DFT results

Crystal	Case	Functional	Remark	Result
reaction AlI3* → AlI2* + I* on Al-terminated γ-TiAl(110) precovered with 3.7 CH3CH(CH3)O per nm²	A = 1.37 nm²	harmonic transition-state theory on optB88-vdW//rev-vdW-DF2	the same calculation in rev-vdW-DF2 missed its lab check on clean surfaces' barriers; the surface itself rearranges; the layer rearranges into a higher form than its reference, and a lower one may exist; it may split as it lands; the saddle has no imaginary mode on a rigid slab; the search may have missed a lower arrangement of the layer; the barrier may be too low, as DFT didn't follow the whole path; an earlier saddle may be higher; may be too fast, as any rise to the separated fragments isn't counted	log10 k_fwd (s⁻¹) at 200 °C 9.5; log10 k_fwd (s⁻¹) at 300 °C 10.0; log10 k_fwd (s⁻¹) at 400 °C 10.4
N₂O* → NO* + N* on Ru(0001) precovered with 1.3 dmpd nm⁻²	1.59 nm² cell, dmpd: 2,4-dimethylpentadienyl	harmonic transition-state theory on rev-vdW-DF2	this method missed its lab check on clean surfaces' barriers	log10 k_fwd (s⁻¹) at 200 °C 11.0; log10 k_fwd (s⁻¹) at 300 °C 11.3; log10 k_fwd (s⁻¹) at 400 °C 11.6; 300 °C reverse rate constant per site at unit coverages, log10(k/s⁻¹) -7.2; log10(sr) at 300 °C, with sr the reactive sticking coefficient without blocking by the layer 0.0
the reaction SiH2CH3* → CH3* + SiH2* on Si-terminated ZrSi2(021) (axes c < a < b)	-	harmonic transition-state theory on RPBE//rev-vdW-DF2	the barrier may be too low, as DFT didn't follow the whole path; a much lower path may exist	log10 k_fwd (s⁻¹) at 200 °C -7.7; log10 k_fwd (s⁻¹) at 300 °C -4.3; log10 k_fwd (s⁻¹) at 400 °C -1.9; 300 °C reverse rate constant per site at unit coverages, log10(k/s⁻¹) -4.3
*Al(CH₃)₃ decomposition to *Al(CH₃)₂ + *CH₃ over the Al-terminated (100) facet of RuAl already covered by 13.0 F adatoms per nm²	A = 1.07 nm²	harmonic transition-state theory on rev-vdW-DF2	this method missed its lab check on clean surfaces' barriers; the surface itself rearranges; the layer rearranges into a higher form than its reference, and a lower one may exist; an earlier saddle may be higher	log10 k_fwd (s⁻¹) at 200 °C 9.7; log10 k_fwd (s⁻¹) at 300 °C 10.2; log10 k_fwd (s⁻¹) at 400 °C 10.4; 300 °C reverse rate constant per site at unit coverages, log10(k/s⁻¹) 3.5
reaction Hf(CH3O)(MeCp)2(CH2)* → Hf(CH3O)(MeCp)2* + CH2* on Hf/N-terminated HfN(100)	-	harmonic transition-state theory on rev-vdW-DF2	this method missed its lab check on barriers; only an estimate, as no saddle converged	log10 k_fwd (s⁻¹) at 200 °C -0.8; log10 k_fwd (s⁻¹) at 300 °C 1.9; log10 k_fwd (s⁻¹) at 400 °C 3.7; 300 °C reverse rate constant per site at unit coverages, log10(k/s⁻¹) 5.5
the reaction SiCl4* → SiCl3* + Cl* on Si-terminated tetragonal WSi2(112) precovered with 4.8 Cl per nm²	1.24 nm² cell	harmonic transition-state theory on r²SCAN+rVV10//rev-vdW-DF2	the same calculation in rev-vdW-DF2 missed its lab check on clean surfaces' barriers; the barrier may be too high, as the path starts above the reactants' lowest state; the surface itself rearranges; the layer rearranges into a higher form than its reference, and a lower one may exist	log10 k_fwd (s⁻¹) at 200 °C -7.6; log10 k_fwd (s⁻¹) at 300 °C -4.2; log10 k_fwd (s⁻¹) at 400 °C -1.7; log10(sr) at 300 °C, with sr the reactive sticking coefficient without blocking by the layer -17.8
surface reaction Si₂Cl₆* → SiCl₂SiCl₃* + Cl* over PtSi(011), Si-terminated, axes b < a < c, with a preadsorbed F density of 5.1 per nm²	A = 1.58 nm²	harmonic transition-state theory on RPBE//rev-vdW-DF2	the layer rearranges into a higher form than its reference, and a lower one may exist; may be too fast, as any rise to the separated fragments isn't counted; the reactant is unbound in this method, so this means little	log10 k_fwd (s⁻¹) at 200 °C -28.1; log10 k_fwd (s⁻¹) at 300 °C -21.1; log10 k_fwd (s⁻¹) at 400 °C -16.1
CH₃CH(CH₃)NCCH₂* → CH₃C(CH₃)NCCH₂* + H* on Al/Cu-terminated η2-CuAl(001) (axes b < c < a)	-	harmonic transition-state theory on rev-vdW-DF2	this method missed its lab check on barriers	log10 k_fwd (s⁻¹) at 200 °C 4.7; log10 k_fwd (s⁻¹) at 300 °C 6.2; log10 k_fwd (s⁻¹) at 400 °C 7.3; 300 °C reverse rate constant per site at unit coverages, log10(k/s⁻¹) 10.3; log10 of the reaction probability per gas-surface collision at 300 °C 0.0
reaction NiCl2* + SiCl3* → NiCl* + SiCl4* on Ni/Si-terminated NiSi(010) (axes b < a < c)	-	harmonic transition-state theory on rev-vdW-DF2	this method missed its lab check on barriers	lg(kf/s⁻¹) at 200 °C, site-normalised, unit coverages 5.1; lg(kf/s⁻¹) at 300 °C, site-normalised, unit coverages 6.6; lg(kf/s⁻¹) at 400 °C, site-normalised, unit coverages 7.7; 300 °C reverse rate constant per site at unit coverages, log10(k/s⁻¹) 13.1
reaction Rh(EtCp)(chd)* → Rh(EtCp)* + chd* on Rh(211) precovered with 7.9 O per nm²	1.78 nm² cell, chd: 1,3-cyclohexadiene	harmonic transition-state theory on RPBE//rev-vdW-DF2	the layer rearranges into a higher form than its reference, and a lower one may exist; an adsorbate's ring lies on the surface, and has nearly left its metal; may be too fast, as any rise to the separated fragments isn't counted; the reactant is unbound in this method, so this means little	log10 k_fwd (s⁻¹) at 200 °C 12.1; log10 k_fwd (s⁻¹) at 300 °C 12.3; log10 k_fwd (s⁻¹) at 400 °C 12.4
reaction CO* → C* + O* on Si-terminated TaSi2(10-12) precovered with 5.9 O per nm²	A = 1.53 nm²	harmonic transition-state theory on RPBE//rev-vdW-DF2	the surface itself rearranges; the barrier may be too high, as the path starts above the reactants' lowest state	log10 k_fwd (s⁻¹) at 200 °C -4.6; log10 k_fwd (s⁻¹) at 300 °C -1.7; log10 k_fwd (s⁻¹) at 400 °C 0.3; 300 °C reverse rate constant per site at unit coverages, log10(k/s⁻¹) -9.4
CF₃C(O)CHC(CF)O* → CF₂C(O)CHC(CF)O* + F* step on a θ-CuAl₂(101) slab with mixed Al/Cu termination	-	harmonic transition-state theory on r²SCAN+rVV10//rev-vdW-DF2	the same calculation in rev-vdW-DF2 missed its lab check on barriers	log10 k_fwd (s⁻¹) at 200 °C 5.5; log10 k_fwd (s⁻¹) at 300 °C 6.8; log10 k_fwd (s⁻¹) at 400 °C 7.7; 300 °C reverse rate constant per site at unit coverages, log10(k/s⁻¹) -1.8